DFT results

Crystal  Symmetry  Case  Method  Density of states within about 0.4 eV of the Fermi energy [states/eV per atom]
BaLaTe₂  No. 166  P substitutional on Te, 1 in 14  HSE06  0.373